First-principles data

Formula, Case, Method, Remark, Result
V_Ga close to the interface of Al2O3 on the Ga-terminated (001) face of GaAs, "9.0 Å into the GaAs from interface 2, the lower cation-terminated (001) face of GaAs against Al2O3, at a site bonded to 4 As", HISS, one site in one model; the same calculation in HSE06 missed its lab check, transition level above valence band of GaAs (-2/-3) 0.91 eV
arsenic on the gallium site near the HfO2/GaAs(110) interface, "1.1 Å into the GaAs from interface 2, the lower (110) face of GaAs against HfO2, at a site bonded to 3 As + 1 O", HISS, one site in one model; a metastable level in HSE06; includes a wider rearrangement of the stack; the defect moves or rebonds away from this site; not converged with the cell's size; the same calculation in HSE06 missed its lab check, transition level above valence band of GaAs (-1/-2) 0.85 eV
interface-adjacent H interstitial at the coherent In0.5Ga0.5P/GaAs(001) heterointerface, "0.4 Å into the GaAs from interface 1, bonded to 1 P at charge +1, bonded to 1 Ga at charge -1", HISS, one site in one model; a metastable level in HSE06; the same calculation in HSE06 missed its lab check, transition level above valence band of GaAs (+1/0) 1.49 eV